r2SCAN gives ordered V3Sn0.75Ge0.25 in Pmmm, No. 47 a germanium 4s occupation number per atom of 1.4, a germanium 4s band centre (filled states only, Fermi level at zero) of -9.51 eV, a germanium 4p occupation number per atom of 3.3 and a germanium 4p band centre (filled states only, Fermi level at zero) of -3.58 eV.

r²SCAN+rVV10 gives C16H10ClNO2 in P-1, No. 2 a nitrogen 2p occupation number per atom of 3.6, a band center ε_2p − E_VBM of occupied N states of -3.50 eV, a chlorine 3p occupation number per atom of 5.0 and a band center ε_3p − E_VBM of occupied Cl states of -3.07 eV.

r²SCAN+U predicts that KCrUO6 in P21/c has a uranium 5f occupation number per atom of 2.5, a band center ε_5f − E_VBM of occupied U states of -2.30 eV, an oxygen 2p occupation number per atom of 4.6 and a band center ε_2p − E_VBM of occupied O states of -3.00 eV.

r2SCAN gives LiPRh in P4/nmm, No. 129 a rhodium 4d occupation number per atom of 8.2, a rhodium 4d band centre (filled states only, Fermi level at zero) of -4.01 eV, a phosphorus 3p occupation number per atom of 3.8 and a phosphorus 3p band centre (filled states only, Fermi level at zero) of -4.73 eV.

r2SCAN predicts that Ni2PdY5 in I4/mcm, No. 140 has an yttrium 4d occupation number per atom of 2.1, an yttrium 4d band centre (filled states only, Fermi level at zero) of -1.82 eV, a nickel 3d occupation number per atom of 8.9, a nickel 3d band centre (filled states only, Fermi level at zero) of -2.09 eV, a palladium 4d occupation number per atom of 9.3 and a palladium 4d band centre (filled states only, Fermi level at zero) of -3.27 eV.

r²SCAN+rVV10 predicts that Cu2K2Te4Zr in C222, No. 21 has a potassium 3p occupation number per atom of 6.0, a band center ε_3p − E_VBM of occupied K states of -14.58 eV, a copper 3d occupation number per atom of 9.8, a band center ε_3d − E_VBM of occupied Cu states of -2.28 eV, a zirconium 4d occupation number per atom of 3.1 and a band center ε_4d − E_VBM of occupied Zr states of -2.39 eV.

r2SCAN predicts that Au7GaSb2Sn2 in I4/mmm, No. 139 has an antimony 5p occupation number per atom of 3.3 and an antimony 5p band centre (filled states only, Fermi level at zero) of -3.26 eV.

r2SCAN predicts that H2LaRh in P4/mmm, No. 123 has a lanthanum 5d occupation number per atom of 2.0, a lanthanum 5d band centre (filled states only, Fermi level at zero) of -3.24 eV, a lanthanum 4f occupation number per atom of 0.2, a lanthanum 4f band centre (filled states only, Fermi level at zero) of -2.48 eV, a rhodium 4d occupation number per atom of 8.4 and a rhodium 4d band centre (filled states only, Fermi level at zero) of -2.56 eV.

r2SCAN predicts that Ba4LaNb3O15Ti in P3m1, No. 156 has a barium 5p occupation number per atom of 5.9, a band center ε_5p − E_VBM of occupied Ba states of -10.05 eV, a lanthanum 5d occupation number per atom of 1.1, a band center ε_5d − E_VBM of occupied La states of -2.64 eV, a lanthanum 4f occupation number per atom of 0.2 and a band center ε_4f − E_VBM of occupied La states of -1.74 eV.

r²SCAN+rVV10 gives Ba2Pd4GeBi3 in P-4m2 a germanium 4p occupation number per atom of 2.9, a germanium 4p band centre (filled states only, Fermi level at zero) of -2.52 eV, a bismuth 6s occupation number per atom of 1.7, a bismuth 6s band centre (filled states only, Fermi level at zero) of -11.19 eV, a bismuth 6p occupation number per atom of 3.7 and a bismuth 6p band centre (filled states only, Fermi level at zero) of -2.89 eV.

r2SCAN predicts that C2LaMnRu in I-4m2, No. 119 has a lanthanum 5d occupation number per atom of 2.0, a lanthanum 5d band centre (filled states only, Fermi level at zero) of -3.08 eV, a lanthanum 4f occupation number per atom of 0.2, a lanthanum 4f band centre (filled states only, Fermi level at zero) of -2.05 eV, a manganese 3d occupation number per atom of 5.6 and a manganese 3d band centre (filled states only, Fermi level at zero) of -3.07 eV.

r2SCAN gives CrMnIrGa in F-43m a gallium 4s occupation number per atom of 1.2, a gallium 4s band centre (filled states only, Fermi level at zero) of -7.62 eV, a gallium 4p occupation number per atom of 2.6 and a gallium 4p band centre (filled states only, Fermi level at zero) of -4.02 eV.

r²SCAN+U gives CdF6MnTl2 in Fm-3m, No. 225 a thallium 6s occupation number per atom of 1.9, a band center ε_6s − E_VBM of occupied Tl states of -3.87 eV, a thallium 6p occupation number per atom of 0.5, a band center ε_6p − E_VBM of occupied Tl states of -4.62 eV, a cadmium 4d occupation number per atom of 9.9 and a band center ε_4d − E_VBM of occupied Cd states of -7.29 eV.

r2SCAN gives AgAs2PdSr in P4/nmm, No. 129 an arsenic 4p occupation number per atom of 4.0 and an arsenic 4p band centre (filled states only, Fermi level at zero) of -3.23 eV.

r2SCAN gives CaNi2In5 in Immm a nickel 3d occupation number per atom of 9.0, a nickel 3d band centre (filled states only, Fermi level at zero) of -1.71 eV, an indium 5s occupation number per atom of 1.1, an indium 5s band centre (filled states only, Fermi level at zero) of -5.70 eV, an indium 5p occupation number per atom of 2.3 and an indium 5p band centre (filled states only, Fermi level at zero) of -3.26 eV.

r2SCAN gives Ba3O4Sn in Pmn21, No. 31 an oxygen 2p occupation number per atom of 5.2 and a band center ε_2p − E_VBM of occupied O states of -2.33 eV.

r2SCAN gives CuGa2LaRh in P4/nmm, No. 129 a copper 3d occupation number per atom of 9.7, a copper 3d band centre (filled states only, Fermi level at zero) of -3.36 eV, a gallium 4s occupation number per atom of 1.2, a gallium 4s band centre (filled states only, Fermi level at zero) of -6.50 eV, a gallium 4p occupation number per atom of 2.2 and a gallium 4p band centre (filled states only, Fermi level at zero) of -2.66 eV.

r2SCAN gives Ge2In5Sr4 in P2/m, No. 10 a germanium 4p occupation number per atom of 3.3 and a germanium 4p band centre (filled states only, Fermi level at zero) of -2.58 eV.

r2SCAN gives V2MnIr3 in Cmmm a vanadium 3d occupation number per atom of 3.8, a vanadium 3d band centre (filled states only, Fermi level at zero) of -2.37 eV, a manganese 3d occupation number per atom of 5.6, a manganese 3d band centre (filled states only, Fermi level at zero) of -2.85 eV, an iridium 5d occupation number per atom of 8.0 and an iridium 5d band centre (filled states only, Fermi level at zero) of -3.45 eV.

r²SCAN+rVV10 gives Tl2SrInCl5 in Cmc21 a chlorine 3p occupation number per atom of 5.6 and a band center ε_3p − E_VBM of occupied Cl states of -2.37 eV.

r2SCAN predicts that SrBiO2Br in Cmcm has a bromine 4p occupation number per atom of 5.7 and a band center ε_4p − E_VBM of occupied Br states of -1.88 eV.

r2SCAN predicts that ordered MnAs0.5P0.5 in Pmmn, No. 59 has a manganese 3d occupation number per atom of 5.6, a manganese 3d band centre (filled states only, Fermi level at zero) of -3.33 eV, an arsenic 4s occupation number per atom of 1.8, an arsenic 4s band centre (filled states only, Fermi level at zero) of -11.42 eV, an arsenic 4p occupation number per atom of 3.8 and an arsenic 4p band centre (filled states only, Fermi level at zero) of -3.67 eV.

r2SCAN gives BaPtY in P4/nmm, No. 129 a barium 5p occupation number per atom of 5.9, a barium 5p band centre (filled states only, Fermi level at zero) of -14.28 eV, an yttrium 4d occupation number per atom of 2.2, an yttrium 4d band centre (filled states only, Fermi level at zero) of -2.12 eV, a platinum 5d occupation number per atom of 9.1 and a platinum 5d band centre (filled states only, Fermi level at zero) of -3.37 eV.

r2SCAN predicts that Ga2LaSn in P4/mmm, No. 123 has a gallium 4p occupation number per atom of 1.8, a gallium 4p band centre (filled states only, Fermi level at zero) of -2.75 eV, a tin 5s occupation number per atom of 1.3, a tin 5s band centre (filled states only, Fermi level at zero) of -7.04 eV, a tin 5p occupation number per atom of 2.4 and a tin 5p band centre (filled states only, Fermi level at zero) of -2.65 eV.